First-principles data

| crystal | symmetry | case | method | remark | result |
|---|---|---|---|---|---|
| molybdenum | Im3̄m, No. 229 | Cr replacing Mo at the coherent twin interface with (112) twin plane | DFT (r2SCAN) | not checked against measurements; the guest's magnetic state differs between sites | segregation energy (on the site nearest the fault plane, negative if bound) -0.015 eV; segregation energy (on the lowest site near the fault, negative if bound) -0.062 eV |
| gas-phase addition of SiH₄ to OsO₄ to form OsO₂(SiH₃O)(OH) | - | - | ωB97X-D3(BJ) | - | Hirshfeld charge on the Os in the first reactant 0.97 e; H-Si distance (reacting bond in the second reactant) 1.48 Å; H-Si Mayer bond order (reacting bond in the second reactant) 0.96 |
| amorphous Si3N4 with 4.3 NH2 and 4.3 NH per nm² | - | etch step (*N)2(*NH)SiF + H2O(g) → (*N)(*NH)SiF(OH) + *NH (H2O breaking the Si-N back bond (to *N)), at the Si that starts bonded to F at 1.61, N at 1.70, N at 1.78 and N at 1.82 Å, whose 1.82 Å bond breaks, 1.16 nm² cell | r2SCAN+rVV10 | one patch of a glass that a learned potential made; one site of one small amorphous model; the surface is metastable, as it has a lower form | Hirshfeld charge of the reacting Si atom (at the transition state) 0.54 e; Hirshfeld charge of the reacting O atom (at the transition state) -0.20 e; Hirshfeld charge of the reacting H atom (at the transition state) 0.13 e |
| hydrogen-terminated Si(001)-2×1 surface with one germanium atom just beneath the reaction site | - | reaction Si2H6(g) + H* → SiH3* + SiH4(g) (exchange with a surface group; the molecule's Si atom gives one of its own H atoms to the leaving group, and takes the surface's) at a surface Si atom, 2.36 nm² supercell | r2SCAN+rVV10 | - | length of the new Si-Si bond in the product 2.33 Å; length of the new Si-H bond in the product 1.49 Å |
| freestanding ZrO₂ membrane with (111) faces and 3 cation layers, derived from the polar oIII polymorph (Pca2_1) | - | c as the polar axis, uptake of 4 H₂O per surface in a 46 Å² cell | one-shot HSE06 on r2SCAN+rVV10 orbitals and geometries | the same calculation in r2SCAN+rVV10 missed its lab check; includes the effect of the field from its faces' net charge | energy change from the bare film (per H2O taken up, negative if favorable) -0.969 eV |
| diffusion of Cu within the plane of the Σ3 (112)/[11̄0] symmetric tilt GB of FCC Al | - | - | DFT (r2SCAN) | this method missed its lab check | migration barrier of the pair of substitutional Cu and a vacancy on Al sites (along [11-1]) 1.04 eV; migration barrier of the Cu interstitial or interstitialcy (along [1-10]) 0.76 eV; migration barrier of the Cu interstitial or interstitialcy (along [11-1]) 1.46 eV |
| the gas-phase reaction Al(tBu)3 + HF → Al(tBu)2F + isobutane | - | - | transition-state theory on r2SCAN-D4//PBE0-D3(BJ) | not checked against measurements; the reactants first form a complex; the barrier from the reactants' complex may be much higher | log10 of the rate per molecule in s⁻¹ under 100 Pa of the co-reactant (300 °C) 6.3; log10 of the rate per molecule in s⁻¹ under 100 Pa of the co-reactant (400 °C) 5.8 |
| gas-phase ion-pair formation e⁻ + Mo(EtCp)(CO)2(NO) → Mo(EtCp)(CO)(NO)⁻ + CO⁺ + e⁻ | - | - | r2SCAN-D4//ωB97X-D3(BJ) | not checked against measurements | thermochemical threshold energy at 0 K 14.75 eV |